Task: estimate the HSE06 result for Fe$_{2}$InPb (Imm2).
Answer: electronic density of states near the Fermi level (within about 0.4 eV) 0.317 states/eV per atom, near-E$_{F}$ spin polarization -1.33 %, largest local spin magnetic moment μ$_{spin}$ 3.015 Bohr magnetons and enthalpy of mixing ΔH$_{mix}$ from the P6/mmm end members FeIn and FePb -23.89 meV atom⁻¹